DFT results

Crystal, Space group, Theory, Minimum distance between any two atoms [Å]
GaAl2Li3O6, "C2/m, #12", DFT (PBEsol), 1.924
CuAgHf4, "C2/m, #12", DFT (PBEsol), 2.851
W3Mo2, C2/m, DFT (PBEsol), 2.716
In3Al2ScN6, "C2/m, #12", DFT (PBEsol), 2.100
Ga2NAs, C2/m, DFT (PBEsol), 1.949
ordered Ga0.2Al0.8As, "Cm, #8", r2SCAN meta-GGA, 2.455
beta-Ag2Te, "P21/c, #14", DFT (PBEsol), 2.816
MnVSi4, "C2/m, #12", DFT (PBEsol), 2.463